## Sc₃UCo₆Ge₂ (P3m1)
GGA-PBEsol results
computed energy gap: 0.0 eV

## TiVCu (Cmmm)
HSE06 results
computed energy gap: 0.0 eV

## Pt₂NiAl₃ (P4̄m2), at a pressure of 16 GPa
LDA results
computed energy gap: 0.0 eV

## C₁₂H₁₁Cl₃CoN₆ (P1̄), at a pressure of 0.5 GPa
LDA results
computed energy gap: 0.6 eV

## MgTiCdGa (Pmmm), lattice fixed to that of MgTiZnGa
HSE06 results
computed energy gap: 0.0 eV

## orthorhombic indium orthovanadate, (001) plane strained biaxially by +3%
DD-r2SCANH results
computed energy gap: 5.9 eV

## Cd3Hg2Zn3S8 (P3m1), -1.5% uniaxial strain along [0001]
r2SCANh results
computed energy gap: 1.6 eV

## Ag₂SnS₂Te (Cmc2₁)
HSE06 results
computed energy gap: 1.2 eV

## CaK₂Se₂ (P3̄m1), (101̄0) plane strained biaxially by -0.8%
RS-DDH results
computed energy gap: 3.5 eV

## Hf2PtNiSi2 (R3m)
B3LYP results
computed energy gap: 1.7 eV

## Si₄CSn₂Ge (P1), Cm chemical order, 100% hetero-pairs
HSE06 results
computed energy gap: 0.0 eV

## MnFe4Pt3 (Pm), +2% biaxial strain in the (001) plane, other dimensions held
HSE06 results
computed energy gap: 0.0 eV